Calculated properties

Formula  Symmetry  Theory  Result
monoclinic Al3AmLaO7  P21  r²SCAN  electrons per atom (filled shells, Am 6d) 0.9; band centre from the valence band top (filled shells, Am 6d) -6.30 eV; electrons per atom (filled shells, Am 5f) 6.9; band centre from the valence band top (filled shells, Am 5f) -0.19 eV; electrons per atom (filled shells, O 2p) 5.1; band centre from the valence band top (filled shells, O 2p) -6.37 eV
Na3GdI3Br3  R3  r²SCAN+rVV10  band centre from the valence band top (filled shells, Br 4p) -2.03 eV
trigonal CsF3K2  P-3m1  r²SCAN shifted to the HSE06 gap  onset of direct absorption at 1 per μm 7.97 eV; calculated onset above band gap 0.10 eV; onset of direct absorption at 10 per μm 8.73 eV; direct absorption at 589 nm 0.00 per μm; efficiency of an ideal solar cell 0.5 μm thick by direct absorption 0.0 %
rhombohedral AgS2Sc  R3m  r²SCAN  volume 19.6 Å³/atom
monoclinic CNi2Si2Y2  C2/m  r²SCAN  band centre from the Fermi level (filled shells, C 2p) -3.73 eV
NaYUS4  Imma  r²SCAN+rVV10  electron density of states mass 6.0 m_e; effective density of conduction states at 300 K 3.7e+20 per cm³; distance to the next conduction band of its spin 0.00 eV; hole mass 3.2 m_e; hole density of states mass 4.3 m_e; effective density of valence states at 300 K 2.3e+20 per cm³
orthorhombic Pd2Pt3Ti  Cmmm  r²SCAN  permittivity at 633 nm (ε1) 0.95; permittivity at 633 nm (ε2) 44
tetragonal Ni2Ti2Zn  P4/mbm  r²SCAN  energy of formation -0.39 eV/atom